Compound & Space group & Case & Functional & Remark & Result \\
\hline
SrCaSSe & R3m & neutral Ca vacancy, 28-atom cell & r2SCAN+D4 & doubtful: the moment doesn't fit the electron count, so bands are partly filled on this k-mesh & net spin moment of the cell 1.804 μB; largest spin moment on one atom 0.318 μB \\
Cr$_2$AgSe$_4$ & I4$_1$/amd & Pd substitutional on Ag, 1 of 4 replaced & HSE & - & net spin moment of the cell 21.34 μB; largest spin moment on one atom 3.123 μB \\
LaInO$_3$ & P6$_3$/mmc & Sr substitutional on La, 1 of 6 replaced & GGA-PBEsol & - & net spin moment of the cell 0.992 μB; largest spin moment on one atom 0.078 μB \\
CrSnO2 & R-3m & N substituting for O, 1 in 14 & HSE & doubtful & net spin moment of the cell 20.92 μB \\